{"formula": "α-quartz SiO2(0001) surface with 9.7 F atoms/nm²", "case": "etch step (*O)2SiF2 + H(g) → (*O)SiHF2 + *O• (H• breaking the Si-O back bond, from the Si side), 1.44 nm² cell", "xc": "transition-state theory on RPBE//r²SCAN+rVV10", "remark": "r2SCAN+rVV10 missed its lab check on barriers; a lower path may exist; semilocal DFT tends to lower or remove radicals' barriers", "log10 of the reaction rate per free site in s⁻¹ from the gas phase at 1 Torr and 25 °C": -29.5, "log10 of the reaction rate per free site in s⁻¹ from the gas phase at 1 Torr and 250 °C": -14.5, "log10 of the reaction rate per free site in s⁻¹ from the gas phase at 1 Torr and 600 °C": -6.5}
{"formula": "β-Si3N4(0001) with 6.0 × 10¹⁴ NH2/cm² and 6.0 × 10¹⁴ NH/cm²", "case": "etch step (*N)2(*NH)ZrF + HF(g) → (*N)2ZrF2···*NH2 (HF adding across the Zr-N back bond (to *NH); Zr in place of the reacting Si atom; the site also has a dative bond to *NH), 1.50 nm² cell", "xc": "transition-state theory on HSE06-D3(BJ)//r²SCAN+rVV10", "remark": "r2SCAN+rVV10 missed its lab check on barriers", "log10 of the reaction rate per free site in s⁻¹ from the gas phase at 1 Torr and 250 °C": 2.9, "log10 of the reaction rate per free site in s⁻¹ from the gas phase at 1 Torr and 600 °C": 3.0, "log base 10 of the per-second reaction rate constant of the adsorbed species at 25 °C": 1.5, "log base 10 of the per-second reaction rate constant of the adsorbed species at 250 °C": 6.5, "log base 10 of the per-second reaction rate constant of the adsorbed species at 600 °C": 9.3}
{"formula": "unpassivated, adsorbate-free Ge(001) surface, 2×1", "case": "reaction SiCl4(g) → SiCl3* + Cl* (dissociative adsorption; the two halves go to neighbouring atoms of two dimers in one row) at whichever two nearby dimer atoms give the lowest path (bare Ge and bare Ge), 2.56 nm² cell", "xc": "transition-state theory on HSE06-D3(BJ)//r²SCAN+rVV10", "remark": "r2SCAN+rVV10 missed its lab check on barriers; a lower path may exist", "log10 of the reaction rate per free site in s⁻¹ from the gas at 1 Torr and 300 °C": 2.7, "log10 of the reaction rate per free site in s⁻¹ from the gas at 1 Torr and 400 °C": 2.6, "log10 of the reaction rate per free site in s⁻¹ from the gas at 1 Torr and 500 °C": 2.5, "log10[k(300 °C)/s⁻¹], starting from the adsorbed state": 8.5, "log10[k(400 °C)/s⁻¹], starting from the adsorbed state": 9.0, "log10[k(500 °C)/s⁻¹], starting from the adsorbed state": 9.4}